{"formula": "AlGaTeSe4", "sg": "I-4", "xc": "DFT (PBEsol)", "formation energy per atom [eV atom⁻¹]": -0.5}
{"formula": "BaBi₂PdRh", "sg": "P2₁/m", "xc": "SevenNet-0 (machine-learned potential)", "formation energy per atom [eV atom⁻¹]": -0.6}
{"formula": "AuIn₃N₄Sr₄", "sg": "I4mm", "xc": "DFT (PBEsol)", "formation energy per atom [eV atom⁻¹]": -0.5}
{"formula": "CNNb₂Zr₂", "sg": "P4mm", "xc": "MS-B86bl", "remark": "doubtful: it includes the strain energy of another functional's geometry", "formation energy per atom [eV atom⁻¹]": -0.6}
{"formula": "B₃NbSc", "sg": "Cmcm", "xc": "optPBE-vdW", "remark": "doubtful: it includes the strain energy of another functional's geometry", "formation energy per atom [eV atom⁻¹]": -0.8}
{"formula": "Ni₄PdSc", "sg": "F-43m", "xc": "DFT-LDA", "remark": "doubtful: it includes the strain energy of another functional's geometry", "formation energy per atom [eV atom⁻¹]": -0.4}
{"formula": "GePdTi", "sg": "P6₃mc", "xc": "HSE06 hybrid DFT", "remark": "doubtful: it includes the strain energy of another functional's geometry", "formation energy per atom [eV atom⁻¹]": -0.7}
{"formula": "Mo₄Nb₅", "sg": "I4/mmm", "xc": "BEEF-vdW", "remark": "doubtful: it includes the strain energy of another functional's geometry", "formation energy per atom [eV atom⁻¹]": -0.1}
{"formula": "GeIrPd", "sg": "P4/nmm", "xc": "MACE-MPA-0 (machine-learned potential)", "formation energy per atom [eV atom⁻¹]": -0.3}
{"formula": "B₂Hf₃", "sg": "P4/mbm", "xc": "r2SCAN meta-GGA", "formation energy per atom [eV atom⁻¹]": -0.5}
{"formula": "SSb₄Se₄Te", "sg": "C2/m", "xc": "BEEF-vdW", "formation energy per atom [eV atom⁻¹]": -0.2}
{"formula": "Rh₈W", "sg": "I4/mmm", "xc": "HSE06 hybrid DFT", "remark": "doubtful: it includes the strain energy of another functional's geometry", "formation energy per atom [eV atom⁻¹]": -0.2}